At the rev-vdW-DF2 level, H-for-N substitution at one site 2.4 Å below the N-terminated epsilon-TaN(10-11) surface (remark: this method missed its lab check on pure metals; metastable, as the impurity lies lower away from the site) shows a substitution energy (H taken from gaseous ½ H2, N returned to gaseous NH3 minus 3/2 H2) of 2.51 eV and an E_seg (vs. equivalent site 4.8 Å deep, negative when this site is preferred) of -0.49 eV. According to RPBE on rescaled rev-vdW-DF2 geometries, the ferromagnetic Ni(100) surface with one top-plane Ni atom replaced by Sn (remark: the same calculation in rev-vdW-DF2 missed its lab check on pure metals) has a substitution energy of Sn for Ni, Sn from solid α-Sn, Ni returned to ferromagnetic solid Ni of -1.56 eV and an E_seg (vs. equivalent site 5.2 Å deep, negative when this site is preferred) of -1.51 eV.